DFT results

Q: What does r2SCAN meta-GGA give for the VNi₂Ga/GaN(0001̄) contact?
A: The interface energy is 1.64 J/m².

Q: What does r2SCAN meta-GGA give for RhSn2 on 6H-SiC(000-1)?
A: The interface energy is 1.41 J/m².

Q: What does r2SCAN meta-GGA give for PdSn4 on 4H-SiC(0001)?
A: The interface energy is 1.44 J/m².

Q: What does r2SCAN meta-GGA give for the TaIr/InP(001) contact?
A: The interface energy is 0.90 J/m².

Task: estimate the r2SCAN meta-GGA result for the MgIr₂/GaN(0001̄) contact.
Answer: interface energy 1.29 J/m²

Task: estimate the r2SCAN meta-GGA result for the Nb₃Te/diamond(110) contact.
Answer: interface energy 3.11 J/m²

Task: estimate the r2SCAN meta-GGA result for CoGa on InP(001).
Answer: interface energy 0.84 J/m²

Q: What does r2SCAN meta-GGA give for the NiSi₂/ZnS(110) contact?
A: The interface energy is 1.16 J/m².

Q: What does r2SCAN meta-GGA give for the CaGe₂/CdSe(0001) contact?
A: The interface energy is -1.57 J/m².

Task: estimate the r2SCAN meta-GGA result for the W/BP(110) contact.
Answer: interface energy 2.24 J/m²

Task: estimate the r2SCAN meta-GGA result for ScPd on c-BN(110).
Answer: interface energy 2.51 J/m²

Task: estimate the r2SCAN meta-GGA result for Zr6FeAl2 on GaN(000-1).
Answer: interface energy -1.17 J/m²